Calculated properties

copper tantalum oxide (CuTa₃O₈) (Ibam) by r2SCANh => volume per atom 11.1 Å^3/atom
beryllium cadmium tin phosphide (BeCdSn₂P₄) (I4̄) by PBEsol, with the gap widened to HSE06's => electronic part of the relative permittivity after widening the bandgap to that of HSE06 10.1, static permittivity ε_s (HSE06-corrected band gap) 12.4
vanadium chromium manganese silicide (V₂CrMnSi) (R3m), (112̄0) surface by r²SCAN => γ_surf 2.39 J m-2
HgCdZn2S4 (I-42m) by r2SCAN+rVV10 => K_0 71 GPa
BeSiSe₃ (Cc) by r²SCAN => formation energy per atom -0.59 eV atom⁻¹
molybdenum aluminum germanide (MoAlGe) (Fdd2), gap: HSE06, wavelength: 365, period: 100, width: 30, height: 150 by r2SCAN, with independent particles => film RI at 365 nm 3.94, film extinction coefficient at 365 nm 2.04
lanthanum nickel titanium oxide (La₂NiTiO₆) (P2₁/c) by r2SCAN+U => K_0 169 GPa
lithium silver lead telluride (LiAgPbTe₂) (P3m1) by r²SCAN => magnetic moment per atom 0.00 μB/atom